Simulation summary

Zr2HfTaGe4 [Pmmm], -1% biaxial strain in the (010) plane | PBE | mean atomic volume 18.4 Å³ per atom
La4P2S3 [P-6m2] | MACE-MPA-0 (machine-learned potential) | isotropic shear modulus μ (Hill approximation) 19.47 GPa | Young's modulus (Voigt–Reuss–Hill average) 52.10 GPa | single-crystal elastic constant C11 83.97 GPa | single-crystal elastic constant C12 48.84 GPa | single-crystal elastic constant C13 29.39 GPa | single-crystal elastic constant C33 99.04 GPa
AuPdSn8 [C222] | PET-MAD-S 1.6 (machine-learned potential) | compression modulus 54 GPa
YInGa4Al2N8 [Pm], +2.4% uniaxial strain along [100], other dimensions held | PBEsol | electron effective mass 0.18 m0
SeTa3Te7W [Pm] | rev-vdW-DF2 | near-Fermi-level density of states (DOS, window half-width ≈ 0.4 eV) 0.515 states/eV per atom
KNa2Mn2O4 [Cmcm] | PBE+U | theoretical Eg sampled on the k-grid (possibly larger than the full-zone gap, set to 0 when less than 0.1 eV) 0.28 eV
Mo6SnAs [Pm-3] | LDA | near-Fermi-level density of states (DOS, window half-width ≈ 0.2 eV) 0.606 states/eV per atom
Li2CoSnS4 [Fmm2] | PBEsol (remark: doubtful: the gap is so narrow that the bands may be inverted) | directional harmonic mean hole mass ⟨1/mh*⟩⁻¹ 3.072 m0